Computed values

With transition-state theory on RPBE//r²SCAN+rVV10, we obtain for the etch step (*O)2SiF(OH) + HF(g) → (*O)2SiF2 + H2O(g) (HF replacing OH) on OH-terminated a-SiO2, 4.1 OH/nm² (initial Si site coordination: 1 F at 1.59 Å + 3 O at 1.59/1.61/1.63 Å, A_cell = 1.45 nm²) (remark: r2SCAN+rVV10 missed its lab check on barriers; one patch of a glass that a learned potential made; one site of one small amorphous model; the reference surface relaxed to a lower form; the surface is metastable, as it has a lower form) a log10 of the reaction rate per free site (s⁻¹) from the gas at 1 Torr and 25 °C of -11.0, a log10 of the reaction rate per free site (s⁻¹) from the gas at 1 Torr and 250 °C of -5.4, a log10 of the reaction rate per free site (s⁻¹) from the gas at 1 Torr and 600 °C of -2.3 and a log10(k/s⁻¹) from the adsorbed state at 25 °C of -3.7.
With transition-state theory on r²SCAN+rVV10, we obtain for the reaction O-[C5H13O2Si]* + MoO2Cl2 → O-MoOCl2(O[C5H13O2Si])* at a full inhibitor layer of trimethoxy(propyl)silane (bound by Si(nPr)(OMe)3 + H* → SiC5H13O2* + CH4O; 2.5 per nm²) on amorphous HfO2 with 6.7 OH per nm² (1.19 nm² cell, gas at 10 Pa) (remark: not checked against measurements; an unconfirmed saddle; one patch of a glass that a learned potential made; the product can fall back, so it assumes a further step that takes 1 s; with estimated vibrations) a log10 of the net rate per site in s⁻¹ at 250 °C, ignoring competing reactions of -10.8, a log10 of the net rate per site in s⁻¹ at 400 °C, ignoring competing reactions of -11.5 and a log10 of the net rate per site in s⁻¹ at 550 °C, ignoring competing reactions of -11.9.